With DFT-PBEsol, we obtain for a (010)-oriented Rb2Pd3Se4 surface (Fddd) (t_film = 5.5 Å) a ⟨d_NN⟩ of 2.614 angstrom, a slab thickness between the outermost nuclei of 3.762 angstrom and a min. internuclear distance of 2.359 angstrom.

With DFT-PBEsol, we obtain for a (101)-oriented BaCo2As2 surface (I4/mmm) (t_film = 7.4 Å) a ⟨d_NN⟩ of 2.456 angstrom, a slab thickness between the outermost nuclei of 6.232 angstrom and a min. internuclear distance of 2.226 angstrom.